DFT results

Si substituting for Co at the coincidence interface of B20 CoSi(001) with two sheets of graphene, antisite areal density 1/(0.77 nm²), 4-to-15 surface-cell match at 15° rotation, graphene strained 0.8% and -3% to fit
functional: rev-vdW-DF2
remark: not checked against measurements; an idealized interface, with no sites tried inside the graphene; the interface was relaxed in a higher electronic state
solute binding energy at the most stable site relative to a substitutional site in bulk CoSi, negative if bound: -2.11 eV

a-InGaZnO4 cooled at a rate of 270 × 10¹² K/s, O atom (bonded to 2 Ga and 2 Zn; 3.17 Å from the defect) at an O vacancy with one H 2.1 Å away (charge -1; as H on metal; the missing O was bonded to 1 Ga and 3 Zn; the metals nearest to the vacant site are Ga at 1.7 Å, Zn at 1.8 Å, Zn at 2.0 Å, Zn at 2.6 Å and Zn at 2.7 Å)
functional: r2SCAN meta-GGA
remark: such values missed their lab check; a learned potential made the glass; it may ionize in a larger cell; metals trap two of the electrons, and in HSE06 such forms are almost never as stable as charge +1; includes a lasting rearrangement of the glass
¹⁷O quadrupole coupling constant (C_Q): 3.21 MHz
asymmetry parameter of the nuclear quadrupole interaction: 0.51

gas-phase dissociative electron attachment e⁻ + TiCl3(Me-amd) → TiCl2(Me-amd)⁻ + Cl, Me-amd: N,N'-dimethylacetamidinato
functional: B2GP-PLYP-D3(BJ)//ωB97X-D3(BJ)
remark: not checked against measurements
minimum energy thermochemically required for the reaction at 0 K: 2.90 eV

Si(100)-(2×1), with one H on each dimer atom, reaction Si-H* + PO(OMe)3 → Si-PO(OMe)2* + MeOH (ligand exchange on a hydrogen-ended surface), 1.18 nm² cell
functional: r2SCAN+rVV10
length of the new phosphorus–silicon bond in the reaction product: 2.26 Å

amorphous indium gallium zinc oxide with an atomic ratio of In:Ga:Zn = 4:1:1, O atom (bonded to 4 In; 3.93 Å from the defect) at an O vacancy holding two H (charge 0; as two H on metals; the missing O was bonded to 4 In; nearest metals In at 2.1 Å, In at 2.2 Å, In at 2.3 Å, In at 2.4 Å and Ga at 3.2 Å)
functional: HSE06 on r2SCAN geometries
remark: such values missed their lab check; a learned potential made the glass; the sign means little, as η is near 1
¹⁷O quadrupole coupling constant (C_Q): -2.09 MHz

amorphous indium gallium zinc oxide with an atomic ratio of In:Ga:Zn = 1:4:1, O atom (bonded to 2 Ga and 1 Zn; 3.55 Å from the defect) at an O vacancy holding one H (charge -1; as H on metal; the missing O was bonded to 1 In, 1 Ga and 1 Zn; nearest metals Ga at 1.5 Å, In at 1.8 Å, Zn at 2.3 Å, In at 3.4 Å and Ga at 3.6 Å)
functional: LAK on r2SCAN geometries
remark: such values missed their lab check; a learned potential made the glass; metals trap two of the electrons, and in HSE06 such forms are almost never as stable as charge +1
¹⁷O quadrupole coupling constant (C_Q): 5.76 MHz

monoclinic ZrO2, N–Ti complex (N_O–Ti_Zr), charge +2, spin 1/2, on the O site with 3 Zr at a mean 2.09 Å, about C1 symmetry, nucleus: Zr with 6 O at 2.05 to 2.27 Å and 1 N at 2.37 Å, 2.37 Å from the atom with the most spin
functional: DD-PBE0 on HSE06 geometries
remark: hardly checked against measurements for such a metal; the isotropic part lacks core polarization
⁹¹Zr anisotropic hyperfine coupling constant b (A∥ = a + 2b): 0.36 MHz

initially bare GaAs(110), after adsorbing 11.8 F per nm², 1.35 nm² cell
functional: HSE06//r2SCAN+rVV10
remark: a rebuilt layer, which a real surface needn't reach; r2SCAN+rVV10 missed its lab check on level shifts
valence band maximum of the slab's upper half relative to vacuum: -7.22 eV
conduction band minimum of the slab's upper half relative to vacuum: -5.29 eV

AlN, Y–Zr complex (Y_Al–Zr_Al), charge-state-specific ground-state geometry
functional: r2SCAN meta-GGA
remark: not checked against measurements
relaxation volume of the defect with charge +1, electron chemical potential at the VBM: 21.2 Å³
charge-state +1 relaxation volume, Fermi level pinned to the conduction band edge: 27.9 Å³
∂E^f/∂ε_biax, (001) plane, tensile ε > 0, q = +1, EF = VBM: -431 meV/%
strain derivative of the defect formation energy for uniaxial stress along [100] (tensile strain positive), charge state +1, EF at the VBM, minimum over defect orientations: -156 meV/%
strain coefficient of the formation energy (tension positive) for uniaxial loading along [100] with free lateral relaxation, most positive over orientations, charge +1, Fermi level at EV: -153 meV/%

decomposition of MoF6* to MoF5* + F* over silicon-terminated tetragonal MoSi2(112) with preadsorbed chlorine (6.5 atoms/nm²), surface cell area 1.24 nm²
functional: RPBE//rev-vdW-DF2
remark: the surface itself rearranges; the layer rearranges into a higher form than its reference, and a lower one may exist; may include a further rebuilding of the surface; any barrier to entering the layer is left out
transition-state level on the energy profile, with the gas-phase reactant as zero: 0.28 eV

Si3N4/Al0.25Ga0.75N (polar faces), N atom (bonded to 2 H at 1.03 to 1.04 Å, 1 Si at 1.79 Å and 1 Ga at 1.99 Å; bonded to the added H; 1.2 Å into the amorphous Si3N4 from the interface at the metal face (0001) of Al0.25Ga0.75N) at interstitial H (charge +1; 1.8 Å into the amorphous Si3N4 from the interface at the metal face (0001) of Al0.25Ga0.75N) in a stack
functional: PBEsol ΔSCF on HSE06 geometries
remark: atoms' shifts narrowly missed their lab check; one small model of the interface; includes a wider rearrangement of the stack; a bond of the stack has broken; not converged with the cell's size
N 1s BE shift vs. the same atom without the defect: 0.05 eV
N 1s core-level shift in the initial-state approximation, with respect to the same atom in the absence of the defect: -0.49 eV

indium solute at the Σ11[1-10](113) symmetrical tilt grain boundary in face-centered cubic rhodium, one impurity atom per 0.84 nm²
functional: r2SCAN meta-GGA
remark: this method missed its lab check
ΔE_seg for the most stable segregation site, bulk Rh substitutional reference (negative = attractive): -0.35 eV

wurtzite GaN (space group P63mc), interstitial Au, charge +2, spin 1/2, about Cs symmetry, nucleus: Ga with 4 N at 1.94 to 1.96 Å, 3.24 Å from the atom with the most spin
functional: r2SCAN on HSE06 geometries
remark: the isotropic part lacks core polarization; in a test radical the isotropic part was over 25% off the all-electron value
isotropic hf interaction constant a of ⁶⁹Ga: -6.85 MHz
Ga-69 dipolar hyperfine constant A_dip (A∥ = A_iso + 2A_dip): 0.44 MHz

gas-phase dissociative ionization e⁻ + TePhCl → TeCl + Ph⁺ + 2 e⁻
functional: B2GP-PLYP-D3(BJ)//ωB97X-D3(BJ)
remark: not checked against measurements
minimum energy thermochemically required for the reaction at 0 K: 10.94 eV

amorphous Ga-Zn oxide (Ga:Zn = 5:1), O atom (neighbours Ga at 1.85 Å (which has 4 O), Ga at 1.94 Å (4 O), Ga at 2.05 Å (5 O); H at 2.25 Å; 2.25 Å from the defect) at interstitial H (charge -1; as H on metal; nearest metals Zn at 1.6 Å, Ga at 1.8 Å, Ga at 2.7 Å, Ga at 2.8 Å and Ga at 2.8 Å)
functional: r2SCAN meta-GGA
remark: such values missed their lab check; a learned potential made the glass; usually not the lowest form at this charge
¹⁷O quadrupole coupling constant (C_Q): 6.14 MHz
asymmetry parameter of the nuclear quadrupole interaction: 0.19

Sn(NMe2)4 adsorbed on hydroxylated rutile SnO2(110), with 4.7 terminal OH and 4.7 bridging OH per nm², coverage 0.78 per nm², reacted: SnC8H25N4 (with H from the surface, on O)
functional: RPBE-D3//r2SCAN+rVV10
remark: not checked against measurements; depends on the slab's thickness; other products may be lower
adsorption energy of the reacted state relative to the gas-phase molecule (negative if exothermic): -1.61 eV

RuSi (space group Pm-3m), vacancy-mediated Ir diffusion, replacing silicon, with a silicon-site vacancy as its partner
functional: r2SCAN meta-GGA
remark: this method missed its lab check; an upper bound
Q at fixed vacancy concentration: 1.90 eV

α-cristobalite SiO2(101) surface with 4.9 single silanol groups/nm², reaction O-SiH(NMe2)2* + Me2NNH2 → O-SiH(NMe2)(NHNMe2)* + HNMe2 (co-reactant's ligand exchange; following O-H* + SiH(NMe2)3 → O-SiH(NMe2)2* + HNMe2; the grafted Si is bonded to one O of the surface), 1.63 nm² supercell
functional: r2SCAN+rVV10
zero-point energy correction to the activation barrier from the adsorbed state: 0.06 eV
ΔZPE (separated reactants → transition state): 0.10 eV
vibrational zero-point contribution to the adsorption energy ΔE_ads in the pre-reaction complex: 0.04 eV
ΔZPE (separated reactants → separated products): -0.03 eV

SiO2 on fully strained Si0.75Ge0.25(001) (a∥ = a_Si), Si dangling bond (backed by two Si and one Ge, a model of the Pb1 centre) near the interface, 1.0 Å into the Si0.75Ge0.25 from interface 1, total charge 0, reaction: Si-H + NH3 → Si-NH2 + H2
functional: HISS
remark: one path at one site in one model; the bonds that change differ from those named; an end point may not be fully relaxed; the path dips below its start; not checked against measurements
activation energy of the forward reaction: 2.00 eV
ΔE_rxn: 0.17 eV

the reaction Nb(CH3)3Cl2* → Nb(CH2)(CH3)2Cl2* + H* on Si-terminated NbSi2(10-12) precovered with 9.8 H per nm², 1.53 nm² cell
functional: rev-vdW-DF2
remark: this method missed its lab check on clean surfaces' barriers; the layer rearranges into a higher form than its reference, and a lower one may exist; the surface itself rearranges
intrinsic activation energy of the surface step, from the adsorbed reactant: 0.55 eV

amorphous In-Ga-Zn oxide (In:Ga:Zn = 2:1:1), Zn atom (bonded to 4 O; 3.47 Å from the defect) at an O vacancy holding one H (charge -1; as H on metal; the missing O was bonded to 1 In, 1 Ga and 1 Zn; nearest metals Ga at 1.5 Å, In at 1.9 Å, Zn at 2.4 Å, Ga at 3.4 Å and Ga at 3.6 Å)
functional: r2SCAN meta-GGA
remark: not checked against measurements; a learned potential made the glass; it may ionize in a larger cell; metals trap two of the electrons, and in HSE06 such forms are almost never as stable as charge +1; without the cell's charged background, about 0.2 eV higher per unit of positive charge; with the core hole its sign may differ
initial-state Zn 1s core-level binding energy shift relative to the Zn average in the defect-free film: -0.33 eV
initial-state chemical shift of the Zn 1s XPS binding energy from the same atom's defect-free value: -0.22 eV

amorphous-phase TiO2, one N2 molecule, transition state at a single cell's bottleneck: centre to nearest atom of the empty glass 1.57 Å, shortest guest–glass separation N···O 2.17 Å
functional: r2SCAN+rVV10
remark: a learned potential made the glass; bonds of the glass change; the gas only turns or shifts at the saddle; the barrier is only a lower bound for its path; a lower path may be missing
net Bader charge on the molecule: -0.17 e
bond length r of the molecule: 1.123 Å
displacement of the most displaced atom of the amorphous host: 1.02 Å
distortion energy of the glass matrix: 2.17 eV
residual E_strain (gas removed): 0.03 eV

clean (001) surface of silicon with 2×1 periodicity, reaction Bi (adatom) + Si (top layer) → Bi (top layer) + Si (adatom) (an adatom's exchange into the top layer), 2.36 nm² surface cell
functional: RPBE//r2SCAN+rVV10
remark: not checked against measurements
net energy change on reaction, ΔE: 0.08 eV

N_O with an additional H near the a-SiO2/a-InGaZnO4 interface, model 2, in the amorphous InGaZnO4, 3.5 Å away from interface 2
functional: r2SCAN meta-GGA
remark: one site in one model; this method missed its lab check
N–H separation at charge state 0: 1.018 Å
harmonic ν(N-H) at charge state 0: 3465 1/cm
anharmonic N-H stretch LVM frequency, charge state 0: 3317 1/cm
harmonic ω(N-D) at charge state 0: 2532 1/cm
ν_anh(N-D), charge 0: 2452 1/cm